Computed values

Task: estimate the DFT (PBEsol) result for Nb2 Rh3 [I4/mmm].
Answer: heat of formation -0.4 eV/atom

Task: estimate the rVV10 result for C$_7$H$_7$NO$_2$S$_4$ [P2$_1$/c].
Answer: heat of formation -0.2 eV/atom

Task: estimate the hybrid DFT (HSE06) result for Au1 In2 Sc3 [P4/mmm] (remark: doubtful: it includes the strain energy of another functional's geometry).
Answer: heat of formation -0.6 eV/atom

Task: estimate the optB88-vdW result for C3 Hf1 Ta2 V1 [R3m] (remark: doubtful: it includes the strain energy of another functional's geometry).
Answer: heat of formation -0.7 eV/atom

Task: estimate the r2SCAN-L result for Bi1 Hf1 Zn1 [I4/mmm].
Answer: heat of formation -0.1 eV/atom

Q: What does AM05 give for Mg1 Pb2 Sn1 Te4 [R3m] (remark: doubtful: it includes the strain energy of another functional's geometry)?
A: The heat of formation is -0.5 eV/atom.

Task: estimate the TM result for C2 Se1 Sn1 Ti4 [P$\bar{6}$m2].
Answer: heat of formation -1.0 eV/atom

Task: estimate the rev-vdW-DF2 result for In4 Ni3 Sn1 [P4mm] (remark: doubtful: it includes the strain energy of another functional's geometry).
Answer: heat of formation -0.1 eV/atom

Task: estimate the hybrid DFT (HSE06) result for calcium peroxide [Pa$\bar{3}$].
Answer: heat of formation -2.0 eV/atom
In experiments on CaO2 (I4/mmm), the formation enthalpy is -661 kJ/mol, or -2.28 eV/atom (298 K).

Q: What does hybrid DFT (HSE06) give for Mo1 Se4 Sn1 [Cm] (remark: doubtful: it includes the strain energy of another functional's geometry)?
A: The heat of formation is -0.2 eV/atom.

Q: What does hybrid DFT (HSE06) give for Ge1 Si2 Sn3 [C222]?
A: The heat of formation is 0.1 eV/atom.

Task: estimate the DFT (r2SCAN) result for Al1 As3 Ga1 In1 [P3m1].
Answer: heat of formation -0.5 eV/atom

Q: What does rVV10 give for C$_6$H$_9$N$_3$S$_2$ [P2$_1$]?
A: The heat of formation is -0.1 eV/atom.

Task: estimate the OFR2 result for ZnNi3S4 [P-43m].
Answer: heat of formation -0.3 eV/atom

Q: What does AM05 give for N1 Sc1 Zr2 [P6$_3$/mmc] (remark: doubtful: it includes the strain energy of another functional's geometry)?
A: The heat of formation is -1.0 eV/atom.

Task: estimate the mBEEF result for Cd1 Pb3 Se2 Te2 [R3m] (remark: doubtful: it includes the strain energy of another functional's geometry).
Answer: heat of formation -0.4 eV/atom

Task: estimate the PET-OMat-S (machine-learned potential) result for B2 Cd1 Te4 [I422].
Answer: heat of formation 0.2 eV/atom

Task: estimate the MACE-MPA-0 (machine-learned potential) result for Sn3Cd3Se5Te [P3m1].
Answer: heat of formation -0.4 eV/atom

Q: What does AM05 give for Co1 Sn1 [C2/m] (remark: doubtful: it includes the strain energy of another functional's geometry)?
A: The heat of formation is -0.1 eV/atom.
In experiments on Co1 Sn1 (P6/mmm), the formation enthalpy is -7 kcal/mol, or -0.152 eV/atom (298 K).

Task: estimate the hybrid DFT (HSE06) result for Al1 Ca4 Ga1 Ir2 Rh2 [C2] (remark: doubtful: it includes the strain energy of another functional's geometry).
Answer: heat of formation -0.7 eV/atom

Task: estimate the DFT (PBEsol) result for Ca1 O5 Sr1 W1 [P1].
Answer: heat of formation -2.8 eV/atom

Q: What does SevenNet-l3i5 (machine-learned potential) give for Hg2 Pb2 S3 Te1 [Pmmm]?
A: The heat of formation is -0.2 eV/atom.

Q: What does DFT (PBEsol) give for Mg1 Pb3 S3 Se1 [R3m]?
A: The heat of formation is -0.7 eV/atom.

Q: What does DFT (PBEsol) give for Hf7 Mg2 O16 [R$\bar{3}$]?
A: The heat of formation is -3.4 eV/atom.

Q: What does DFT (r2SCAN) give for Mo3 Ru1 V4 [P4/mmm]?
A: The heat of formation is -0.2 eV/atom.

Task: estimate the rSCAN result for As3 Cd2 Cs1 Mg2 [P$\bar{4}$m2] (remark: doubtful: it includes the strain energy of another functional's geometry).
Answer: heat of formation -0.6 eV/atom

Task: estimate the DFT (r2SCAN) result for cesium manganese bromide [Pm$\bar{3}$m].
Answer: heat of formation -1.7 eV/atom

Task: estimate the DFT (r2SCAN) result for cadmium orthogermanate [I4/mmm].
Answer: heat of formation -1.4 eV/atom

Task: estimate the r2SCAN+D4 result for Ag2 F5 In1 [Cmcm] (remark: doubtful: it includes the strain energy of another functional's geometry).
Answer: heat of formation -2.0 eV/atom

Task: estimate the hybrid DFT (HSE06) result for Pt5CuP [P4/mmm] (remark: doubtful: it includes the strain energy of another functional's geometry).
Answer: heat of formation -0.4 eV/atom

Task: estimate the hybrid DFT (HSE06) result for MgZrPd2 [Cmmm] (remark: doubtful: it includes the strain energy of another functional's geometry).
Answer: heat of formation -0.8 eV/atom

Q: What does DFT (PBEsol) give for CrAu4 [I4/m]?
A: The heat of formation is 0.1 eV/atom.